orthorhombic Rb3WH7 (rubidium tungsten hydride) in Fmm2, no. 42 / r²SCAN / magnetic moment: 0.00 μB/atom
tetragonal intermetallic Nb6VNi in I4/mmm, no. 139 / r²SCAN / magnetic moment: 0.00 μB/atom
orthorhombic intermetallic Cr2MnFe in Pmmm, no. 47 / r²SCAN / magnetic moment: 0.75 μB/atom
monoclinic Na3LiCrSbO6 in C2, no. 5 / r2SCAN+U / magnetic moment: 0.00 μB/atom
monoclinic HgCd2AuO4 (mercury cadmium gold oxide) in C2/m, no. 12 / r²SCAN / magnetic moment: 0.00 μB/atom
triclinic CsK2V3F12 (cesium potassium vanadium fluoride) in P-1, no. 2 / r2SCAN+U / magnetic moment: 0.33 μB/atom
orthorhombic La3Co4P4 (lanthanum cobalt phosphide) in Immm, no. 71 / r²SCAN / magnetic moment: 0.00 μB/atom
tetragonal MnTh2N4 (manganese thorium nitride) in I4/mmm, no. 139 / r²SCAN / magnetic moment: 0.00 μB/atom
A15 Zr3Sn in Pm-3n / r²SCAN / magnetic moment: 0.25 μB/atom
monoclinic Na3Mg2CoO6 (sodium magnesium cobalt oxide) in C2/m, no. 12 / r2SCAN+U / magnetic moment: 0.00 μB/atom
HgPaF6 in Fm-3m / r²SCAN / magnetic moment: 0.12 μB/atom
Na2UNp2Se6 in C2/m / r2SCAN+rVV10 / magnetic moment: 0.91 μB/atom
ScTi2Ni2 in P4/mbm / r²SCAN / magnetic moment: 0.11 μB/atom
orthorhombic RbPuF4 (rubidium plutonium fluoride) in Pnma, no. 62 / r²SCAN / magnetic moment: 0.00 μB/atom
LiTlNpF6 in P-31c / r2SCAN+U / magnetic moment: 0.33 μB/atom
LiCuCl4 in P21/c / r2SCAN+rVV10 / magnetic moment: 0.00 μB/atom
hexagonal intermetallic TiPdSn in P63/mmc, no. 194 / r²SCAN / magnetic moment: 0.00 μB/atom
triclinic LiLaAmSbO6 in P-1, no. 2 / r²SCAN / magnetic moment: 0.60 μB/atom
Y10PtAl3 in P63/mmc / r²SCAN / magnetic moment: 0.15 μB/atom
rhombohedral Ag6CrF12 (silver chromium fluoride) in R-3, no. 148 / r²SCAN / magnetic moment: 0.00 μB/atom
CaMn3Ge2 in P63/mmc / r²SCAN / magnetic moment: 0.55 μB/atom
monoclinic Ca3Ce2PuN6 (calcium cerium plutonium nitride) in C2/m, no. 12 / r²SCAN / magnetic moment: 0.33 μB/atom
tetragonal Cs2BaPu2O7 (cesium barium plutonium oxide) in I4/mmm, no. 139 / r²SCAN / magnetic moment: 0.00 μB/atom
tetragonal intermetallic Y8Zn in I4/mmm, no. 139 / r²SCAN / magnetic moment: 0.00 μB/atom
orthorhombic Sr2PuO4 (strontium plutonium oxide) in Pbam, no. 55 / r2SCAN+U / magnetic moment: 0.00 μB/atom
Na3Np2ZrS6 in C2/m / r²SCAN / magnetic moment: 0.00 μB/atom
Na2Cu(SO4)2·2H2O in P21/c / r²SCAN / magnetic moment: 0.05 μB/atom
clinopyroxene CaMnSi2O6 / r2SCAN+U / magnetic moment: 0.00 μB/atom
tetragonal intermetallic Mo5Cr4 in I4/mmm, no. 139 / r²SCAN / magnetic moment: 0.00 μB/atom
Y2CoF8 in C2/m / r2SCAN+U / magnetic moment: 0.27 μB/atom
trigonal AgCoIrO6 (silver cobalt iridium oxide) in P-31c, no. 163 / r2SCAN+U / magnetic moment: 0.00 μB/atom
Rb2NaPuBr6 in P21/c / r2SCAN+rVV10 / magnetic moment: 0.50 μB/atom